First-principles data

trigonal Ga6PAs5 in #156 by HSE06 => calculated largest energy gap near the Fermi level 1.463 eV, calculated highest occupied to lowest unoccupied eigenvalue gap 1.463 eV
monoclinic Ga6As5Bi in #8, Zn-for-Ga substitution (site 2 of 6), 1/18 substitution by PET-OMAD-S+D3(BJ) (machine-learned potential) => energy of substitution 0.38 eV
WNbS4, P-for-S substitution (next to 1 Nb and 2 W) in a sheet, dopant: P, 4.17% by PBEsol => average DOS within approximately ±0.4 eV of the Fermi level 0.475 states/eV per atom
monoclinic Al2RhRu in #6, neutral Ru vacancy defect (site 1 of 3), 24-site supercell by PBE (remark: doubtful) => average DOS within approximately ±0.4 eV of the Fermi level 0.305 states/eV per atom
rhombohedral AgNaClBr in #160 by PBE => cell length a 4.145 Å, c-axis length 19.68 Å, density ρ 4.189 g cm⁻³, average nearest-neighbor distance 2.850 Å, shortest nearest-neighbor distance 2.827 Å
1T-platinum diselenide, two-dimensional (2D) nanosheet, 4-layer stack by PBE (remark: doubtful) => average DOS within approximately ±0.2 eV of the Fermi level 0.196 states/eV per atom
PbSn2Ge3Se6, two-dimensional (2D) nanosheet by HSE06 (remark: doubtful) => ionization potential 4.95 eV
Al2Cu in P-3m1, (10-10) surface, 7.4 Å film by PBE => average DOS within approximately ±0.2 eV of the Fermi level 0.324 states/eV per atom
tetragonal ZnMgO2 in #123 by PBE (remark: doubtful: it includes the strain energy of another functional's geometry) => E_mix (ref. MgO and ZnO, both Fm-3m) -6.502 meV per atom
trigonal Cr2AgK2RbO8 in #164 by MACE-MPA-0 (machine-learned potential) => C11 39.12 GPa, C12 25.73 GPa, C13 18.79 GPa, C33 57.96 GPa, C44 -8.04 GPa, ω_max(Γ) of the simulation cell 937.1 cm-1
orthorhombic Ni2Pd3PtSi3 in #38, (010) face, thickness t = 10.6 Å by PBEsol => calculated VBM–CBM gap 0.00 eV
2H ε-gallium selenide, Ge-for-Ga substitution (site 1 of 2), dopant: Ge, 6.25% by PBEsol+D3 => calculated highest occupied to lowest unoccupied eigenvalue gap 0.000 eV
zinc-blende tantalum carbide, (110) face, thickness t = 8.5 Å by PBE => average DOS within approximately ±0.2 eV of the Fermi level 0.332 states/eV per atom
monoclinic NbNiO4 in #13, (010) face, thickness t = 10.9 Å by r2SCAN => average nearest-neighbor distance 1.880 Å, film thickness measured between the outermost atomic centers 9.825 Å, shortest nearest-neighbor distance 1.811 Å
monoclinic Al6As2PSb3 in #8 by HSE06 => calculated VBM–CBM gap 1.09 eV
Cr3Fe4 in C2/m, (100) surface, 8.3 Å film by MEAM (force field) => surface energy γ 2.41 J/m2
tetragonal Cu3Ni3Sb2 in #115 by PBEsol => average DOS within approximately ±0.4 eV of the Fermi level 0.524 states/eV per atom
Au in Fm-3m, (111) surface, 7.1 Å film by WC => calculated VBM–CBM gap 0.00 eV [expt.: bulk Au (Fm-3m): band gap = 0 eV (a metal, no gap)]
cubic Li2LuMg in #225, (110) face, thickness t = 10.0 Å by PBE => average DOS within approximately ±0.2 eV of the Fermi level 0.974 states/eV per atom
PdCo, slab cut parallel to the (001) plane, ~9 Å slab cut parallel to {311} of the cubic parent structure, with Pt occupying the outermost Pd sites by LDA => average DOS within approximately ±0.2 eV of the Fermi level 1.285 states/eV per atom, spin polarization near the Fermi level -72.01 %, maximum site-projected spin moment 1.874 μB
tetragonal Al3AuLa in #107, Zn-for-Al substitution (4-fold site), 1/15 substitution by PBEsol => cell length a 4.349 Å, c-axis length 10.78 Å, ⟨d_NN⟩ (dopant site, 4-fold coordination) 2.603 Å, lattice volume change on a per-atom basis -0.211 %
ScHf3 in P63/mmc, (0001) surface, 10.1 Å film by revPBE (remark: doubtful: it includes the strain energy of another functional's geometry) => surface energy γ 1.56 J/m2
hexagonal Zr5HfN6 in #187, B-for-N substitution (site 3 of 3), dopant: B, 16.7% by LDA => average DOS within approximately ±0.4 eV of the Fermi level 0.360 states/eV per atom
corundum-type titanium(III) oxide in #167, (0001) face, thickness t = 9.3 Å by r2SCAN (remark: doubtful: it includes the strain energy of another functional's geometry) => surface energy γ 1.84 J/m2